Q: What does DFT (r2SCAN) give for HPN2(1 0 0) surface [P212121] (9.3 Å thick film)?
A: The ionization energy is 6.19 eV.

Task: estimate the HSEsol result for GaSiO3(11-20) surface [P-31m] (7.0 Å thick film).
Answer: ionization energy 8.19 eV

Task: estimate the SCAN+rVV10 result for a (11-20) slab of CsSrBr3 (cesium strontium bromide) [R3c] (12.5 Å thick film).
Answer: ionization energy 6.80 eV

Q: What does HISS give for Zn2HgS3(11-20) surface [P3m1] (5.8 Å thick film)?
A: The ionization energy is 6.84 eV.

Task: estimate the DFT (r2SCAN) result for a (0 1 0) slab of CaO2 (calcium peroxide) [C2/c] (8.9 Å thick film).
Answer: ionization energy 3.64 eV

Task: estimate the DFT (PBEsol) result for the (001) surface of CaSe2O5 [C2/c] (8.0 Å film).
Answer: ionization energy 6.45 eV

Q: What does HISS give for Al2BaTe4(1 0 0) surface [P4/nbm] (4.2 Å thick film)?
A: The ionization energy is 6.02 eV.

Q: What does hybrid DFT (HSE06) give for PtFeHf2Sb2(1 1 0) surface [I-42d] (10.9 Å thick film)?
A: The ionization energy is 4.28 eV.

Task: estimate the DFT (r2SCAN) result for AuK5Cl4(0 1 0) surface [C2/m] (4.4 Å thick film).
Answer: ionization energy 5.17 eV

Task: estimate the DFT-LDA result for Al5Ga2N7(0 0 1) surface [C2/m] (12.8 Å thick film).
Answer: ionization energy 5.53 eV

Q: What does DFT (PBEsol) give for the (100) surface of Tl5BiSe4 [C2/m] (8.4 Å film)?
A: The ionization energy is 4.23 eV.

Q: What does TM give for the (010) surface of YbBr2 [Pbcn] (8.1 Å film) (remark: 4f levels left out)?
A: The ionization energy is 7.09 eV.

Task: estimate the TASK result for TlSrO2Br(0 1 0) surface [P21/m] (8.7 Å thick film).
Answer: ionization energy 5.77 eV

Q: What does DFT (PBEsol) give for the (11-20) surface of KN3 [R-3m] (6.2 Å film)?
A: The ionization energy is 4.70 eV.

Q: What does DFT (r2SCAN) give for the (11-20) surface of SrMg2P2 [P-3m1] (10.7 Å film)?
A: The ionization energy is 4.38 eV.

Task: estimate the DFT (PBEsol) result for SnCs2BrI3(1 0 0) surface [Immm] (14.4 Å thick film).
Answer: ionization energy 4.48 eV